We ran HSE06 on a-InGaZnO4 (cooled at 3 K/ps) with interstitial H (mean over 4 sites with 1 In + 1 Ga around the site, Fermi level at the conduction band minimum, against ½H2) (remark: a learned potential made the glass; not checked against measurements) and found that its energy of formation at charge -1, taking only the hydride form for charge -1 is 1.04 eV.

We ran rev-vdW-DF2 on c-CH2CH2CHCHCH/Mo(110) (remark: this method missed its lab check) and found that its E_form using CH4 gas and H2 gas as references is 3.40 eV.

We ran optB88-vdW//rev-vdW-DF2 on CCHCHCHCCH2CH2CO on the (211) surface of rhodium (remark: the same calculation in rev-vdW-DF2 missed its lab check) and found that its energy of formation from CH4(g), H2O(g) and H2(g) is 6.90 eV.

We ran optB88-vdW//rev-vdW-DF2 on tmm adsorbed on Ru(0001) (tmm: trimethylenemethane) (remark: the same calculation in rev-vdW-DF2 missed its lab check) and found that its E_form using CH4 gas and H2 gas as references is 2.14 eV.

We ran HISS on interstitial H near Si3N4 on polar Al0.25Ga0.75N faces (1.2 Å into the Al0.25Ga0.75N from interface 1, the metal face, (0001), of Al0.25Ga0.75N against Si3N4, bonded to 1 N at charge +1, bonded to 2 Al + 1 Ga at charge -1, Fermi level at the VBM of Al0.25Ga0.75N, against H2 molecules) (remark: one site in one model; not checked against measurements) and found that its defect formation energy E_f for q = +1 is -1.46 eV.

When one iridium atom adsorbed on the (211) surface of iridium already carrying 16.4 boron atoms per square nanometer (surface cell area 1.09 nm²) is calculated with rev-vdW-DF2 (remark: this method missed its lab check on clean surfaces; the surface itself rearranges; an adsorbed state may be short-lived), the E_form relative to bulk Ir is -0.27 eV and the ΔE_ads relative to the clean surface (positive = weaker adsorption) is -0.79 eV.

We ran rev-vdW-DF2 on CH3CH2CH2 adsorbed on the Si-terminated TaSi2(10-12) surface (remark: this method missed its lab check) and found that its E_form using CH4 gas and H2 gas as references is 1.17 eV.

When O interstitial in amorphous In-Ga-O (In:Ga = 1:1) (at a site where it rests at charge 0 as a peroxide ion, with O bonded to Ga at 1.95 Å, and O bonded to Ga at 1.92 Å, Ga at 1.96 Å, Fermi level at the conduction band minimum, against ½O2) is calculated with HSE06 (relaxed in HSE06) (remark: a learned potential made the glass; not checked against measurements, and a related check on crystals missed; one site in one model), the E^f (q = 0) is 0.92 eV, the E^f (q = -1) is 0.06 eV and the E^f (q = -2) is -1.01 eV.